Computed values

Compound, Space group, System, Method, Remark, Result
W2CrS4Se2, #156, "point defect Cr_i⁰, 36-atom cell", DD-r2SCANH, "doubtful: the moment doesn't fit the electron count, so bands are partly filled on this k-mesh", theoretical max. energy gap near E_F 0.269 eV; theoretical occupied-unoccupied gap 0.000 eV; net magnetic moment of the simulation cell (spin only) 5.5 μB; maximum atom-resolved spin moment 4.132 μB
strontium tin sulfide SrSnS3, #63, "point defect Te_S (5-fold site), 1 in 18", HSE06, -, unit-cell parameter a 3.848 angstrom; cell parameter along the b axis 12.81 angstrom; lattice parameter c 9.554 angstrom; mean dopant–neighbour distance over the 2 closest atoms 2.850 angstrom; volumetric strain based on volume per atom 2.654 %
LaScPt2Zn intermetallic, #119, -, HSEsol, -, DOS within ~0.2 eV of E_F 0.551 states/eV per atom
silver iron iodide AgFeI4, #82, "point defect Se_I, 5% Se", WC, "not the ground state; doubtful: the moment doesn't fit the electron count, so bands are partly filled on this k-mesh", theoretical occupied-unoccupied gap 0.000 eV
Hf2Se3Te, #12, -, HISS, -, DOS within ~0.4 eV of E_F 0.061 states/eV per atom
hafnium selenide HfSe2, #29, -, SevenNet-l3i5+D3(BJ) (machine-learned potential), -, ΔE_f -1.22 eV per atom
Ni9Ge2As, #123, "point defect In_Ge, 1 in 8", HSEsol, "doubtful: the average over energy may be far from the value at the Fermi level itself, and can even change the other way", DOS within ~0.4 eV of E_F 0.301 states/eV per atom
K2PdF3Cl, #38, "point defect Ag_Pd, 1 in 4", HSE06, -, theoretical max. energy gap near E_F 2.202 eV; theoretical occupied-unoccupied gap 2.202 eV; net magnetic moment of the simulation cell (spin only) 1 μB; maximum atom-resolved spin moment 0.537 μB